Computed values

GGA-PBEsol run on amorphous SiO2 surface model (OH coverage = 4.1 nm⁻²), band of the O-H stretch of hydrogen-bonded OH bonded to Si (2 modes per cell) at the reacting site before the step O-H* + O-MoOCl3* → (O)2MoOCl2* + HCl (earlier: MoOCl4 binds at O-H and loses Cl as HCl), 1.5 nm² per periodic cell (remark: one small patch, and a learned potential made the glass) finished: ⟨d⟩ of the stretching bonds = 0.987 Å
rev-vdW-DF2 run on hydroxylated monoclinic HfO2(-111) with terminal and bridging OH densities of 2.3 and 2.3 nm⁻² respectively, band of the O-H stretch of OH bonded to Hf (one mode per cell) at the reacting site before the step O-H* + RuCp2 → O-Ru(C5H5)* + CpH, 1.3 nm² per periodic cell finished: ⟨d⟩ of the stretching bonds = 0.971 Å